Calculated properties

## zinc diarsenide (#98)
HSE06 results
calculated electronic band gap: 1.08 eV
experimental value: ZnAs2 (P21/c): band gap 0.9 eV (298 K)

## CuZnTe2 (P3m1)
HSE06 results
calculated electronic band gap: 0.00 eV

## Ge2TeSe6 (#12), -0.8% biaxial strain in the (010) plane
HSE06 results
calculated electronic band gap: 0.00 eV

## EuCu2Al (#166)
r2SCAN results
calculated electronic band gap: 0.00 eV

## Te4As3PSe2 (#8), on the lattice of Te4As3PS2
optB88-vdW results
calculated electronic band gap: 0.20 eV

## Mg2HgSe2Te (#8)
HSE06 results
calculated electronic band gap: 1.89 eV

## Fe2AsTe (P63/mmc)
PBEsol results
calculated electronic band gap: 0.00 eV

## TlC4O2F2 (#2)
HSE06 results
calculated electronic band gap: 3.99 eV